Simulation summary

1. La-Ir-Al compound La$_{2}$IrAl$_{3}$ [R$\bar{3}$m]: r²SCAN unscreened plasma energy of free electrons 3.45 eV, least unscreened plasma energy over polarisations 3.38 eV, lowest plasmon 13.65 eV, plasmonic quality −ε1/ε2 at 633 nm 0.27, sunlight absorbed by an opaque piece 37 %, daylight through a 10 nm film 22 %
2. BaGaAl3 [I4mm]: r²SCAN unscreened plasma energy of free electrons 3.70 eV, least unscreened plasma energy over polarisations 2.28 eV, lowest plasmon 12.14 eV, sunlight absorbed by an opaque piece 41 %, daylight through a 10 nm film 13 %, width of hyperbolic range 0.07 eV
3. YRhSi [Pnma]: r²SCAN unscreened plasma energy of free electrons 2.98 eV, least unscreened plasma energy over polarisations 2.48 eV, lowest plasmon 16.37 eV, sunlight absorbed by an opaque piece 51 %, daylight through a 10 nm film 28 %, width of hyperbolic range 0.00 eV
4. Ca-Mg-Cu compound CaMg$_{4}$Cu$_{2}$ [P4$_{2}$/mnm]: r²SCAN unscreened plasma energy of free electrons 5.38 eV, least unscreened plasma energy over polarisations 4.95 eV, lowest plasmon 10.46 eV, plasmonic quality −ε1/ε2 at 633 nm 1.6, sunlight absorbed by an opaque piece 20 %, daylight through a 10 nm film 31 %
5. La-Ag-In-Sn compound La$_{2}$Ag$_{4}$InSn$_{3}$ [P$\bar{4}$m2]: r²SCAN unscreened plasma energy of free electrons 3.87 eV, least unscreened plasma energy over polarisations 2.91 eV, lowest plasmon 11.67 eV, plasmonic quality −ε1/ε2 at 633 nm 0.06, sunlight absorbed by an opaque piece 43 %, daylight through a 10 nm film 26 %
6. Mg-Pd-Pt compound MgPdPt$_{4}$ [P2$_{1}$/m]: r²SCAN unscreened plasma energy of free electrons 4.38 eV, least unscreened plasma energy over polarisations 3.53 eV, plasmonic quality −ε1/ε2 at 633 nm 0.80, sunlight absorbed by an opaque piece 27 %, daylight through a 10 nm film 24 %, width of hyperbolic range 0.00 eV
7. Ba-Au-In compound Ba$_{2}$AuIn$_{5}$ [Cmcm]: r²SCAN unscreened plasma energy of free electrons 2.81 eV, least unscreened plasma energy over polarisations 2.50 eV, lowest plasmon 9.98 eV, plasmonic quality −ε1/ε2 at 633 nm 0.16, sunlight absorbed by an opaque piece 39 %, daylight through a 10 nm film 22 %
8. PtSi$_{2}$ (platinum silicide) [Pnnm]: r²SCAN unscreened plasma energy of free electrons 4.05 eV, least unscreened plasma energy over polarisations 3.37 eV, lowest plasmon 19.26 eV, sunlight absorbed by an opaque piece 55 %, daylight through a 10 nm film 34 %, width of hyperbolic range 0.00 eV
9. Mo2PdPt3 [Pmm2]: r²SCAN unscreened plasma energy of free electrons 5.59 eV, least unscreened plasma energy over polarisations 3.96 eV, sunlight absorbed by an opaque piece 34 %, daylight through a 10 nm film 10 %, width of hyperbolic range 0.00 eV, mean interband ε2 from 800 to 2500 nm 44
10. Sc-Ni-Sn compound Sc$_{2}$NiSn$_{2}$ [C2/m]: r²SCAN unscreened plasma energy of free electrons 2.64 eV, least unscreened plasma energy over polarisations 2.26 eV, lowest plasmon 14.64 eV, sunlight absorbed by an opaque piece 49 %, daylight through a 10 nm film 29 %, width of hyperbolic range 0.00 eV
11. Mg2Ag3Ga2 [C2/m]: r²SCAN unscreened plasma energy of free electrons 5.78 eV, least unscreened plasma energy over polarisations 4.17 eV, lowest plasmon 10.87 eV, plasmonic quality −ε1/ε2 at 633 nm 0.19, sunlight absorbed by an opaque piece 33 %, daylight through a 10 nm film 19 %
12. Co-Al compound CoAl$_{3}$ [P4$_{2}$/mnm]: r²SCAN unscreened plasma energy of free electrons 2.54 eV, least unscreened plasma energy over polarisations 2.33 eV, lowest plasmon 17.38 eV, sunlight absorbed by an opaque piece 48 %, daylight through a 10 nm film 23 %, width of hyperbolic range 0.00 eV